When an AlPt5(010) slab (space group Cmmm) (5.8 Å film) is calculated with LDA, the D(E) averaged from about 0.2 eV below to about 0.2 eV above EF is 0.896 states/eV per atom. We ran PBEsol on a Ga3Rh2Ru(101) slab (space group P4/mmm) (8.5 Å film) and found that its D(E) averaged from about 0.2 eV below to about 0.2 eV above EF is 0.515 states/eV per atom. We ran r2SCAN on an AgY4(101) slab (space group I4/mmm) (6.9 Å film) and found that its D(E) averaged from about 0.2 eV below to about 0.2 eV above EF is 1.544 states/eV per atom. We ran r2SCAN+SOC on the (100) surface of Pt4ZnAl3 (space group I4/mmm) (6.0 Å film) and found that its D(E) averaged from about 0.2 eV below to about 0.2 eV above EF is 0.353 states/eV per atom.